tetragonal TiV$_5$B$_8$ [P$\bar{4}$m2] by r2SCAN meta-GGA -> room-temperature resistivity 15.1 uOhm cm
hexagonal TbGaAl [P$\bar{6}$m2] by r2SCAN meta-GGA -> room-temperature resistivity 25.3 uOhm cm
cubic PdGa$_2$ [Fm$\bar{3}$m] by r2SCAN meta-GGA -> room-temperature resistivity 12.9 uOhm cm
rhombohedral SrErS$_2$ [R$\bar{3}$m] by r2SCAN meta-GGA -> room-temperature resistivity 20.5 uOhm cm
hexagonal HoIr$_3$B$_2$ [P6/mmm] by r2SCAN meta-GGA -> room-temperature resistivity 52.4 uOhm cm
Ti8C7 [Fm-3m] by r2SCAN meta-GGA -> room-temperature resistivity 27.0 uOhm cm
tetragonal BaPt$_3$Si [P4mm] by r2SCAN meta-GGA -> room-temperature resistivity 14.1 uOhm cm
LiMg2Ag [Fm-3m] by r2SCAN meta-GGA -> room-temperature resistivity 4.8 uOhm cm